First-principles data

1. low-density a-InGaZnO4 model with ρ = 4.75 g·cm⁻³, O atom (neighbours Ga at 1.77 Å (which has 4 O), Zn at 2.03 Å (4 O), In at 2.14 Å (5 O)), defect-free, quenched sample 3, 1 eV broadening, energy scale calibrated to ZnO's measured peak: r2SCAN with a full core hole (remark: not checked against measurements; a learned potential made the glass) σ_peak (O K-edge absorption, 1st of 3 peaks) 0.87 Mb, maximum cross-section σ_max of O K-edge absorption peak 2 of 3 1.12 Mb, O K-edge absorption cross section at the 3rd of 3 peaks 0.46 Mb